First-principles data

Fe-Pt compound Fe3Pt (space group No. 71), (011) facet / r²SCAN / specific surface energy: 2.25 J/m2
Ba3Hg5 (space group P63/mcm) / r²SCAN / hyperbolic window width ΔE: 0.00 eV / C*: 16 / color coordinate L*: 82 / CIELAB a*: 0.00 / b*: 16 / minimum plasma energy over polarizations: 2.24 eV